DFT results

At the r²SCAN level, Zr4Cu4Si3Ge (Pm) shows a ΔHf of -0.70 eV per atom.
At the SevenNet-0 (machine-learned potential) level, tetragonal Mn₇Fe (I4/mmm, #139) shows a ΔHf of 0.00 eV per atom.
At the GGA-PBEsol level, PbSb2O6-type NiSb₂O₆ shows a ΔHf of -1.26 eV per atom.
According to r²SCAN, Sc3Mn2Ag (P4/mmm) (remark: doubtful: it relaxed to a cell whose proportions differ from the given one's by over 8%) has a ΔHf of -0.15 eV per atom.
At the r²SCAN+rVV10 level, orthorhombic InB₂N₂As (Fmm2, #42) shows a ΔHf of -0.31 eV per atom.
At the SCAN+rVV10 level, monoclinic InSbSe₂ (C2/m, #12) (remark: doubtful: it includes the strain energy of another functional's geometry) shows a ΔHf of -0.36 eV per atom.
At the optB88-vdW level, orthorhombic NbRuIrCu (Pmmm, #47) shows a ΔHf of -0.21 eV per atom.
According to HSE, Sr4TeSe3 (Imma) has a ΔHf of -2.16 eV per atom.
According to LDA, tetragonal Rh₅Fe (P4/mmm, #123) (remark: not the ground state; doubtful: it includes the strain energy of another functional's geometry) has a ΔHf of 0.01 eV per atom.
According to SCAN, trigonal Sr₃Ga₃Ge₂TaO₁₄ (P321, #150) (remark: doubtful: it includes the strain energy of another functional's geometry) has a ΔHf of -2.63 eV per atom.
According to LDA, Sn3S2Te4 (P3m1) (remark: doubtful: it includes the strain energy of another functional's geometry) has a ΔHf of -0.15 eV per atom.
According to r²SCAN+D3(BJ), triclinic C₂₀H₄₆N₂O₂Zn₂ (P-1, #2) (remark: doubtful: the cell isn't fully relaxed) has a ΔHf of -0.23 eV per atom.
According to MACE-MPA-0 (machine-learned potential), orthorhombic IrTl₂SbO₈ (Cmmm, #65) has a ΔHf of -1.01 eV per atom.
According to LAK, Ga4Al3As7 (R3) (remark: doubtful: it includes the strain energy of another functional's geometry) has a ΔHf of -0.52 eV per atom.
According to LDA, orthorhombic SrCo₂Ga₅ (Immm, #71) (remark: doubtful: it includes the strain energy of another functional's geometry) has a ΔHf of -0.41 eV per atom.
According to HSE, LiMg3Hf4Co6 (Pm) has a ΔHf of 0.24 eV per atom.
At the GGA-PBEsol level, monoclinic TlAsP₂Se₆ (P2₁, #4) shows a ΔHf of -0.13 eV per atom.
According to MS-PBEl, monoclinic Sn₃Ge₃S₂Te₄ (Pm, #6) (remark: doubtful: it includes the strain energy of another functional's geometry) has a ΔHf of -0.13 eV per atom.
According to GGA-PBEsol, D019 V₃Sn has a ΔHf of -0.07 eV per atom. When V3Sn (cubic, Pm-3n) is measured, the formation enthalpy is -66.9 kJ/mol (298 K).
According to vdW-DF3-opt1, tetragonal Sn₂CdBi₂ (I4/mmm, #139) (remark: doubtful: it includes the strain energy of another functional's geometry) has a ΔHf of 0.15 eV per atom.
According to mBEEF, Ag2NiSnS4 (I-4) (remark: doubtful: it includes the strain energy of another functional's geometry) has a ΔHf of -0.24 eV per atom.
According to rVV10, TiMnFePt (F-43m) has a ΔHf of -0.36 eV per atom.
At the r²SCAN level, Zr2MnRh (Cmmm) shows a ΔHf of -0.43 eV per atom.
According to PBEsol+D3, MgHF (P4/nmm) has a ΔHf of -1.80 eV per atom.